DFT results

harmonic transition-state theory on rev-vdW-DF2 gives I transfer from adsorbed SiIOC(CH₃)(CHC(CH₃)(O)) to the Si-terminated IrSi(011) surface (lattice constants b < a < c) to give SiOC(CH₃)(CHC(CH₃)(O))* and I* (remark: this method missed its lab check on barriers) a log10(kf/s⁻¹) at 200 °C of 4.8, a log10(kf/s⁻¹) at 300 °C of 6.1, a log10(kf/s⁻¹) at 400 °C of 7.1 and a log10(k_rev/s⁻¹) at 300 °C, per site at unit coverages of 9.5.

RPBE gives interstitially segregated O at the Σ3 (111)[11̄0] STGB in bcc Mo (1 O atom per 0.17 nm² of GB, loaded normal to the GB at 0 K, lateral dimensions fixed, 30-site bicrystal, minimum width 4.5 Å, GB spacing 14 Å, strain relative to the clean bicrystal length, tension positive) (remark: not fully relaxed) a σnn(ε = 10.5%) of 10.7 GPa and a σnn(ε = 12%) of 11.5 GPa.

transition-state theory on ωB97M-V//r²SCAN+rVV10 gives the reaction O-H* + HfCl4 → O-HfCl3* + HCl at a full inhibitor layer of bis(dimethylamino)dimethylsilane (bound by SiMe2(NMe2)2 + H* → SiC4H12N* + C2H7N; 2.1 per nm²) on amorphous SiO2 with 4.1 OH per nm² (1.45 nm² cell, gas at 10 Pa) (remark: not checked against measurements; from a constrained structure, not a true saddle; one patch of a glass that a learned potential made; the slab has a lower form; the top may be a constrained point on the way into the layer; with estimated vibrations) an activation energy for reaction out of the adsorbed state from the Arrhenius equation at 250 °C of 0.63 eV, a log10 k_fwd (k_fwd in s⁻¹, adsorbed reactant) at 250 °C of 7.1, a decadic logarithm of the reverse reaction rate constant, k in s⁻¹, at 250 °C of 9.5 and a base-10 logarithm of the reactive sticking coefficient, 250 °C of 0.0.

HSE06 on r²SCAN+rVV10 geometries gives cubic zinc-blende Al₀.₆₇Sc₀.₃₃N with Hf substituted on 18.8% of the cation sites and 6.25% of the cation sites left vacant for charge compensation (fully relaxed, single Al₂₀Sc₁₆Hf₉N₄₈ SQS) (remark: this method missed its lab check) a theoretical band gap Eg (counting any defect levels) of 2.4 eV.

harmonic transition-state theory on r²SCAN+rVV10//rev-vdW-DF2 predicts that CH₃N(CH₂)CH₃ dissociation into N(CH₃)₂ and CH₂ on the Al-terminated (110) surface of γ-TiAl (remark: the same calculation in rev-vdW-DF2 missed its lab check on barriers; the slab's lower magnetic state isn't used) has a log10(kf/s⁻¹) at 200 °C of 5.9, a log10(kf/s⁻¹) at 300 °C of 7.3, a log10(kf/s⁻¹) at 400 °C of 8.3 and a log10(k_rev/s⁻¹) at 300 °C, per site at unit coverages of -1.1.

binary-encounter-Bethe (BEB) theory on Hartree-Fock orbitals with an ωB97M-V threshold predicts that gaseous VBr3 (name: vanadium tribromide) (remark: not checked against measurements; its ionization threshold is unsure; Hartree-Fock's electronic state may differ from DFT's) has a total electron-impact ionization cross section at 70 eV of 14.4 Å², a total electron-impact ionization cross section at 100 eV of 13.6 Å², a total electron-impact ionization cross section at 200 eV of 10.4 Å², a total electron-impact ionization cross section at 500 eV of 5.97 Å² and a total electron-impact ionization cross section at 1000 eV of 3.59 Å².

transition-state theory on HSE06-D3(BJ)//r²SCAN+rVV10 gives the reaction [C2H5O]* + HfCl4 → Cl* + [C2H5O]HfCl3 at a full inhibitor layer of ethanol (bound by EtOH + OH* → C2H5O* + H2O; 5.6 per nm²), less one molecule per cell, on Cu₂O(100) with 5.6×10¹⁴ cm⁻² bridging OH (copper native oxide model) (1.43 nm² surface unit cell, gas-phase pressure of 10 Pa) (remark: not checked against measurements; from a constrained structure, not a true saddle; with estimated vibrations) an activation energy for reaction out of the adsorbed state from the Arrhenius equation at 250 °C of 1.01 eV, a log10 k_fwd (k_fwd in s⁻¹, adsorbed reactant) at 250 °C of 3.4 and a base-10 logarithm of the reactive sticking coefficient, 250 °C of -3.5.

r²SCAN+rVV10 predicts that the reaction HfCpCl3 → Hf(C5H5)Cl2* + Cl* (HfCpCl3 = trichloro(cyclopentadienyl)hafnium) at a full inhibitor layer of bis(dimethylamino)dimethylsilane (bound by SiMe2(NMe2)2 → SiC6H17N2* + ½ H2; 1.9 per nm²), less one molecule per cell, on bare Ru(0001) surface (1.57 nm² of surface per supercell) has a Bader charge of the reacting Hf atom at the transition state of 2.02 e and a Bader charge of the reacting Cl atom at the transition state of -0.63 e.

ωB97M-V/SMD//B3LYP-D4 with 12 explicit outer waters and a learned potential's vibrations predicts that the aqueous conversion of [Ga(C2H7O7P2)(H2O)4]²⁺ (octahedral, singlet, ligand bound by 2 phosphoryl O, protonated at alcohol O and phosphoryl O ×3) to [Ga(C2H7O7P2)(H2O)5]²⁺ (octahedral, singlet, ligand bound by 1 phosphoryl O, protonated at alcohol O and phosphoryl O ×3) (balanced by liquid water; ligand, in any protonation state: 1-hydroxyethane-1,1-diphosphonate) (remark: not checked against measurements; unsure by about 10 kJ/mol) has a ΔG⦵ at 25 °C of 21.0 kJ mol⁻¹.

r²SCAN+rVV10 on rescaled rev-vdW-DF2 geometries gives oxygen diffusion from below toward the Cu(111) surface (from the preferred subsurface site in the top 2.15 Å to the preferred adsorption site, at 2.0 O atoms per nm²) an overall classical barrier height (ZPE excluded) of 0.14 eV.

HSE06 gives a W-on-Ga substitution in monoclinic gallium sesquioxide (on Ga bonded to 6 O at 2.00 Å on average, magnetization 0 μB per cell at charge +3 and 1 μB per cell at charge +2) (remark: the host also self-traps holes; such energies were too low in their lab check) a classical (Franck-Condon) emission energy for radiative hole capture at charge +2 of 0.85 eV and a Franck-Condon photoionization energy for hole release from charge +3 of 3.09 eV.

r²SCAN+rVV10 predicts that the reaction O-H* + SiHCl3 → O-SiHCl2* + HCl on amorphous Si2N2O with 1.7 NH2, 3.4 OH and 3.4 NH per nm² (1.18 nm² cell) (remark: this method missed its lab check on barriers; includes a surface proton's move; its edge-sharing tetrahedra may be unusually reactive; one patch of a glass that a learned potential made; the slab has a lower form) has an activation barrier from the adsorbed state of 0.33 eV.

ωB97M-V//ωB97X-D3(BJ) predicts that the removal of CO from gaseous Cr(CO)₅ to leave Cr(CO)₄ (remark: not checked against measurements) has a dissociation energy at 0 K of 1.54 eV.

TASK gives Ge dangling-bond defect of the Ge_2O≡Ge type near the interface of GeO₂ on Ge(001) (distance from interface 1 into the Ge: 0.8 Å) (remark: one site in one model; the same calculation in HSE06 failed its lab check on Si and SiC) an effective electron correlation energy, U_eff, of the defect in charge state 0 of 0.50 eV.

HSE06 predicts that host In-O bond close to the interface of an amorphous Al₂O₃ film on amorphous In₃GaZn₂O₈ (3.3 Å into the amorphous In3GaZn2O8 from interface 2, total charge 0, reaction: among the atoms of In-O + HF, a step that breaks Zn-O and O-H and forms Zn-O, Zn-O and O-H) (remark: one path at one site in one model; a more direct path may be much lower; not checked against measurements) has an ETS − EIS of 1.07 eV and a backward barrier of 1.36 eV.

r2SCAN predicts that an O atom (bonded to 1 In and 2 Ga; 3.23 Å from the defect) at an O vacancy (charge +2; the missing O was bonded to 3 In; nearest metals In at 1.9 Å, In at 2.3 Å, In at 2.3 Å, Ga at 3.0 Å and Ga at 3.5 Å) in amorphous InGaZnO₄ generated with a cooling rate of 3 K/ps (remark: such values missed their lab check; a learned potential made the glass) has a nuclear quadrupole coupling constant C_Q of ¹⁷O of 2.26 MHz and an electric field gradient asymmetry parameter of 0.47.